Q: What does rev-vdW-DF2//r2SCAN+rVV10 give for the reaction Zr(tfac)* + Htfac(g) → Zr(tfac)2* + H* (on O) (tfac = trifluoroacetylacetonate) at a top Zr atom (originally bonded to 6 O) on bare monoclinic ZrO2(-111) (1.33 nm² cell) (remark: not checked against measurements; a state may be metastable)?
A: The reaction energy of the ligand's uptake is -1.88 eV.

Q: What does ωB97M-V//r2SCAN+rVV10 give for the reaction Ga* + F* + C2H6(g) → Ga(C2H5)* + HF(g) at the added Ga atom (originally bonded to 6 F) on GaF3 (01-12) with one GaF3 unit added (cell area 2.01 nm²) (remark: not checked against measurements)?
A: The reaction energy of the ligand's uptake is 0.46 eV.